Q: What does DFT (PBEsol) give for NaO [P-6m2, No. 187]?
A: The elastic stiffness coefficient c44 is 12.66 GPa, the ν_VRH is 0.299, the longitudinal wave speed c_L in a polycrystal is 5.505 km s⁻¹, the S-wave velocity of the polycrystalline material is 2.947 km s⁻¹ and the Debye temperature from elastic constants is 419.1 K.

Q: What does PET-MAD-S 1.6 (machine-learned potential) give for WZnAl2 [I-4m2]?
A: The elastic stiffness coefficient c44 is 102.2 GPa, the ν_VRH is 0.234, the longitudinal wave speed c_L in a polycrystal is 5.833 km s⁻¹, the S-wave velocity of the polycrystalline material is 3.438 km s⁻¹ and the Debye temperature from elastic constants is 464.6 K.

Task: estimate the PET-OMAD-S (machine-learned potential) result for V3Ru3Ga2 [R3m, No. 160].
Answer: elastic stiffness coefficient c44 65.99 GPa, ν_VRH 0.346, longitudinal wave speed c_L in a polycrystal 5.894 km s⁻¹, S-wave velocity of the polycrystalline material 2.861 km s⁻¹ and Debye temperature from elastic constants 405.0 K

Q: What does PET-OMat-S (machine-learned potential) give for TlCdSbCl6 [P312, No. 149]?
A: The elastic stiffness coefficient c44 is 4.79 GPa, the ν_VRH is 0.358, the longitudinal wave speed c_L in a polycrystal is 2.417 km s⁻¹, the S-wave velocity of the polycrystalline material is 1.138 km s⁻¹ and the Debye temperature from elastic constants is 118.6 K.

Task: estimate the PET-OMat-S (machine-learned potential) result for LaB2 [P6/mmm, No. 191].
Answer: elastic stiffness coefficient c44 165.6 GPa, ν_VRH 0.138, longitudinal wave speed c_L in a polycrystal 7.062 km s⁻¹, S-wave velocity of the polycrystalline material 4.576 km s⁻¹ and Debye temperature from elastic constants 624.4 K

Q: What does PET-OMat-S (machine-learned potential) give for CoNiCu2 [R3m, No. 160]?
A: The elastic stiffness coefficient c44 is 55.92 GPa, the ν_VRH is 0.321, the longitudinal wave speed c_L in a polycrystal is 5.361 km s⁻¹, the S-wave velocity of the polycrystalline material is 2.752 km s⁻¹ and the Debye temperature from elastic constants is 409.2 K.

Q: What does PET-OMat-S (machine-learned potential) give for Ca3Mg2Ag [P4/mmm, No. 123]?
A: The elastic stiffness coefficient c44 is 21.52 GPa, the ν_VRH is 0.298, the longitudinal wave speed c_L in a polycrystal is 4.051 km s⁻¹, the S-wave velocity of the polycrystalline material is 2.174 km s⁻¹ and the Debye temperature from elastic constants is 234.4 K.

Task: estimate the EAM (force field) result for TiCuAl [P-6m2] (remark: doubtful: it relaxed to a cell whose proportions differ from the given one's by over 8%).
Answer: elastic stiffness coefficient c44 13.86 GPa, ν_VRH 0.325, longitudinal wave speed c_L in a polycrystal 4.219 km s⁻¹, S-wave velocity of the polycrystalline material 2.149 km s⁻¹ and Debye temperature from elastic constants 286.7 K